Simulation summary

Formula & Case & Theory & Remark & Length of the shortest adsorbate-to-surface Nb-O bond [Å] & d_min(H···Cl) for O-H···Cl hydrogen bonds donated by the surface [Å] & Largest Nb-Cl bond length change upon adsorption [Å] \\
\hline
NbCl5 adsorbed on α-cristobalite SiO2(101) with 2.4 OSiMe3 and 2.4 OH per nm² & coverage 0.61 per nm², intact & r²SCAN+rVV10 & distant slab atoms move, so it may depend on the cell's size; one of several forms of this termination & 2.33 & 2.45 & 0.090 \\